r2SCAN on r2SCAN+rVV10 geometries predicts that a surface Ti atom (bonded to 2 F and 3 O, and to 2 O of the adsorbate; 1.0 Å below the adsorbate-free surface's top heavy atom) beside intact adsorbed acetylacetone (enol) on fluorinated anatase TiO₂(101) surface holding 5.2 bridging and 5.2 terminal F per nm² (surface coverage 0.86 nm⁻²) (remark: a bond of the surface opens; less sure, as electrons probably drifted into a level that the hole pulls down) has a Ti Bader charge (core-hole state, incl. hole charge) of 2.17 e.
r²SCAN predicts that an extra Ti atom in organosilicate glass (SiCOH) with two methyl groups to three Si (charge +1, mean over cells) (remark: the glass is a bond-switching model) has an atoms-in-molecules charge of Ti in the pre-migration state of 1.80 e, a total magnetisation at the starting point of the migration path of 1 μB, a first-neighbor distance of Ti at the starting point of the migration path of 1.77 Å and a strain energy of the amorphous host at the initial state of the hop of 6.91 eV.
r²SCAN predicts that a Ti_{Si} center in NbSi₂ (niobium silicide) (P6₂22, hexagonal) has a q_Bader(Ti) of 1.17 e, a local magnetic moment on Ti of 0 μB, a trace of the relaxation volume tensor of 5.7 Å^3, a nearest Ti–Si separation of 2.62 Å and a nearest Ti–Nb separation of 2.69 Å.
r2SCAN on r2SCAN+rVV10 geometries gives a Ti atom (bonded to 4 O, and to N of the surface) of intact adsorbed Ti(OMe)4 on β-Si3N4(0001) with 6.0 NH2 and 6.0 NH per nm² (coverage 0.67 per nm²) a Bader charge on Ti in the ground state of 2.26 e.
r²SCAN gives an additional titanium atom in the amorphous Ru₅₀Zr₅₀ matrix (initially placed in the largest voids and relaxed, averaged over sites) (remark: a learned potential made the glass) a QB(Ti) at the TS of the lowest-Ea hop of 0.89 e, a V_Bader(Ti) at the lowest-barrier saddle point of 12.5 Å^3, a Ti magmom at the transition state of the easiest hop of 0 μB and a nearest-neighbor distance of Ti at the saddle point of the lowest-barrier hop of 2.31 Å.
r²SCAN gives Ti diffusing by the vacancy mechanism in Mo₃Al intermetallic (Pm3̄n, cubic) (substitutional on the Mo site, paired with V_Mo) a titanium Bader net charge in the minimum-energy state of 1.21 e, a magnetic moment of the titanium atom in the minimum-energy configuration of 0 μB, a relaxation volume in the lowest-energy state of -2.6 Å^3, a shortest Ti-Mo distance in the lowest-energy state of 2.57 Å and a shortest Ti-Al distance in the lowest-energy state of 2.72 Å.
r2SCAN on r2SCAN+rVV10 geometries gives a surface Ti atom (bonded to 7 Si, and to N of the adsorbate; 0.1 Å above the adsorbate-free surface's top heavy atom) beside reacted Ti(NEtMe)4 (split into C9H24N3Ti (on Si and Ti) and C3H8N (on Ti)) on clean C54-TiSi₂(001) (surface coverage 0.64 nm⁻²) (remark: the thin slab distorts; the surface is metastable, as it has a lower form; other products may be lower) a Bader charge on Ti in the ground state of 1.35 e and a Ti Bader charge (core-hole state, incl. hole charge) of 0.94 e.
r2SCAN on r2SCAN+rVV10 geometries gives a Ti atom (bonded to 4 Cl, and to 2 O of the surface) of intact adsorbed TiCl4 on bare a-Al₂O₃ surface (surface coverage 0.90 nm⁻²) (remark: one small patch, and a learned potential made the glass; at best metastable, as a reacted form is lower) a Bader charge on Ti in the ground state of 2.12 e.